When the reaction C7H8N* + H* → toluidine at a full inhibitor layer of p-toluidine (bound by toluidine + OH* → C7H8N* + H2O; 4.2 per nm²) on non-crystalline HfO2 with 6.7 surface OH groups per square nanometer (slab cell with a surface area of 1.19 nm²) is calculated with transition-state theory on r²SCAN+rVV10 (remark: this method missed its lab check on layers' densities and losses; one patch of a glass that a learned potential made), the log10(r_net / s⁻¹) per site at 150 °C, competing reactions neglected is 1.5, the log10(r_net / s⁻¹) per site at 250 °C, competing reactions neglected is 4.9, the log10(r_net / s⁻¹) per site at 350 °C, competing reactions neglected is 7.1 and the log10(r_net / s⁻¹) per site at 450 °C, competing reactions neglected is 8.6.